Simulation summary

GGA-PBEsol run on BeMg₇Se₈ (P3m1, trigonal) finished: average electron effective mass = 0.19 mₑ